- Ba-Ag-Zn compound BaAgZn2 (R3m, #160), (11-20) face, 6.7 Å film: LDA (remark: doubtful: it includes the strain energy of another functional's geometry) surface energy 0.75 J/m²
- CuZn2WO6 (copper zinc tungsten oxide) (P1, #1), neutral V_Zn defect (5-fold site), 30-atom cell: HSE06 (remark: doubtful) calculated widest gap near the Fermi level 1.581 eV
- Mn-Ni-Al compound MnNi2Al4 (R-3m, #166), neutral V_Mn defect, 28-atom cell, from the pure elements: r²SCAN+rVV10 defect formation energy 0.52 eV
- Cs4RuO4 (cesium ruthenium oxide) (I4/m, #87), (001) face, 8.8 Å film: HSE06 (remark: not the ground state) largest spin moment on one atom 1.200 μB
- Y4SiSbTe2 (P2/m, #10), neutral Si_Te defect (site 1 of 2), 32-atom cell: HISS density of states within about 0.4 eV of the Fermi level 0.166 states/eV per atom
- CaSn2Bi2 (R-3m): r²SCAN+D3(BJ) (remark: doubtful: it includes the strain energy of another functional's geometry) energy of formation -0.32 eV per atom
- HfTiNi2Ge4 (P4mm), V substituting for Hf, 1 in 4: r²SCAN+SOC density of states within about 0.4 eV of the Fermi level 0.659 states/eV per atom
- YGa3N4 (yttrium gallium nitride) (Pmm2, #25): N12-SX calculated band gap 2.74 eV